First-principles data

According to HSE06 on r2SCAN geometries, an In atom (neighbours O at 2.07, 2.12, 2.12 and 2.27 Å; H at 1.80 Å; nearest metal Zn at 2.99 Å; 1.8 Å from the defect) at an O vacancy holding one H (charge 0; as H on metal; the missing O was bonded to 3 In; nearest metals In at 2.0 Å, In at 2.2 Å, In at 2.3 Å, Zn at 3.1 Å and In at 3.1 Å) in amorphous InGaZnO4 (remark: a learned potential made the glass; the structure isn't a minimum in HSE06; it may ionize in a larger cell; this form is never the stable one in HSE06) has a site-projected s spin magnetisation (PAW sphere) of -0.004 electrons, a p component of the local spin magnetization in the PAW sphere of 0.000 electrons and a d contribution to the atomic spin moment inside the PAW sphere of 0.006 electrons.